Simulation summary

crystal  symmetry  case  method  remark  activation energy for net-transport (not tracer) diffusion of Si along the b axis at 300 °C [eV]  log10 of the mass-transport (non-tracer) diffusion coefficient of Si along the b axis in cm²/s at 100 °C  log10 of the mass-transport (non-tracer) diffusion coefficient of Si along the b axis in cm²/s at 300 °C  log10 of the mass-transport (non-tracer) diffusion coefficient of Si along the b axis in cm²/s at 400 °C
dinickel silicide  Pnma, orthorhombic  Si-rich by 0.2 at.%  PBEsol + transition-state theory with r²SCAN vibrations  the same calculation in r2SCAN missed its lab check on diffusion in compounds; a lower path may exist  1.27  -23.0  -16.7  -15.1